crystal & space group & case & theory & remark & result \\
\hline
unsupported (101) nanosheet comprising 5 cationic layers of t-HfO2 (P42/nmc) & - & Miller indices referred to a 3.6 × 3.6 × 5.2 Å cell, 1 NH3 adsorbed per 45 Å² surface cell on each side & r2SCAN on r2SCAN+rVV10 geometries & not checked against measurements; it may have no barrier to the lower form; only metastable & surface energy (mean of both faces, relative to the crystal and free NH3 at 0 K) 0.85 J/m²; energy relative to the bulk monoclinic (P21/c) phase and free NH3 at 0 K 384.0 meV per cation; energy change from the bare film (per NH3 taken up, negative if favorable) -1.307 eV \\
IrH(CO)* → IrH* + CO* on Ir(111) & - & - & harmonic transition-state theory on optB88-vdW//rev-vdW-DF2 & the same calculation in rev-vdW-DF2 missed its lab check on barriers & log10 of the forward rate constant in s⁻¹ (200 °C) 8.3; log10 of the forward rate constant in s⁻¹ (300 °C) 9.0; log10 of the forward rate constant in s⁻¹ (400 °C) 9.6; log10 of the backward rate constant in s⁻¹ (300 °C, per site at unit coverages) 10.5 \\
zinc blende gallium(III) arsenide & - & H interstitial (H_i), defect charge of +1 & r2SCAN & such values missed their lab check, which had only other elements; one k-point can split like atoms by about 0.3 eV & initial-state Ga 2p binding-energy shift from the perfect crystal (one atom 1.9 Å from the defect's centre) 0.70 eV; initial-state Ga 2p binding-energy shift from the perfect crystal (mean over 3 atoms 3.2 Å from the defect's centre) 0.26 eV; initial-state Ga 2p binding-energy shift from the perfect crystal (mean over 4 atoms 4.2 Å from the defect's centre) 0.27 eV \\
ionization of [RuO(H2O)5]²⁺ in water to H⁺ and the conjugate base [Ru(OH)3(H2O)3]⁺ & - & - & ωB97M-V/C-PCM//B3LYP-D4 with no outer waters and a literature proton hydration energy & the same calculation in ωB97M-V/SMD missed its lab check & pKa at 25 °C -9.4 \\
the gas-phase dissociative electron attachment e⁻ + GeFI2 → GeI2⁻ + F & - & - & PBE0-D3(BJ)//ωB97X-D3(BJ) & not checked against measurements & thermochemical threshold energy at 0 K 1.50 eV \\
reaction of adsorbed H2 with adsorbed Cl to give adsorbed HCl and adsorbed H on Rh(111) pre-covered with 7.0 Cl atoms per nm² & - & supercell area of 1.01 nm² & rev-vdW-DF2 & not checked against measurements & reaction energy (each species adsorbed separately) -0.15 eV \\
cobalt disilicide (CoSi2) & Fm-3m, cubic & (211)-oriented surface & r2SCAN+rVV10//rev-vdW-DF2 & not checked against measurements & surface energy 2.37 J/m² \\
reaction H2* → 2 H* on Ru(0001) precovered with 1.3 dmbd per nm² & - & 1.59 nm² cell, dmbd: 2,3-dimethylbutadiene & r2SCAN+rVV10//rev-vdW-DF2 & not checked against measurements & reaction energy (each species adsorbed separately) -0.71 eV \\